DFT results

## Ag6InAu (Pmm2)
SG4 results
remark: doubtful: it includes the strain energy of another functional's geometry
energy relative to the composition-weighted average of Ag3In and Ag3Au in their Pmmn forms: -2.934 meV atom⁻¹

## Zn4Cd3S4Se3 (No. 160), neutral selenium-site vacancy (VSe) (site 1 of 3), 42-atom supercell
HSE06 results
average displacement of first-nearest-neighbor atoms away from the defect site: -0.123 Å
max. displacement of host atoms: 0.800 Å

## Ni2MoSi3 (No. 160), antimony incorporated on the silicon sublattice (SbSi) (site 2 of 3), 1/12 substitution
optB88-vdW results
remark: doubtful: it includes the strain energy of another functional's geometry
ΔE_sub: 1.6 eV

## TiRhAs (F-43m), (110) surface, 6.2 Å film
N12-SX results
E_vac − E_CBM: 3.7 eV

## GeBi4Se7 (No. 164), tin incorporated on the bismuth sublattice (SnBi) (site 2 of 2), 1/12 substitution
rev-vdW-DF2 results
remark: doubtful: the moment doesn't fit the electron count, so bands are partly filled on this k-mesh
total magnetization of the cell: 0.622 μB
largest atomic spin magnetic moment: 0.096 μB

## MoTi2Ge6 (No. 21)
r²SCAN results
cell volume per atom: 15 Å3/atom

## In2ScYN4 (No. 119)
r²SCAN results
calculated minimum direct band gap: 1.696 eV

## ordered BaSe0.5Te0.5(11-20) surface (No. 166), 4.8 Å thick film
PBEsol+D3 results
ionization potential: 4.2 eV

## VHfF6 (No. 225)
QSGW results
remark: doubtful
calculated largest gap near EF: 7.034 eV

## SrLiP (No. 194), neutral phosphorus-site vacancy (VP), 24-atom supercell
PBEsol results
remark: doubtful: the moment doesn't fit the electron count, so bands are partly filled on this k-mesh
total magnetization of the cell: 0.777 μB
largest atomic spin magnetic moment: 0.034 μB

## NiAs-type MgTe (P63/mmc), (11-20) surface, 12.5 Å film
TASK results
E_vac − E_CBM: 2.5 eV

## Y4Ir2Pd (R-3m), (10-11) surface, 8.2 Å film
optB88-vdW results
work function Φ: 3.0 eV

## W7Ti (No. 123), hafnium incorporated on the titanium sublattice (HfTi), 1/4 substitution
r²SCAN results
ΔE_sub: 0.6 eV

## GaHg2CuSe4 (No. 121), antimony incorporated on the mercury sublattice (SbHg), 1/8 substitution
LDA results
remark: doubtful: it includes the strain energy of another functional's geometry
ΔE_sub: 1.6 eV

## Ir2Ti3Si3 (No. 63)
HISS results
density of states N(E) averaged over approximately EF ± 0.4 eV: 0.416 states/eV per atom

## Zr2Hf3S8Te2, niobium incorporated on the zirconium sublattice (NbZr) (next to 6 S) in a sheet, 1/4 substitution
HSE06 results
calculated HOMO-LUMO gap: 0.000 eV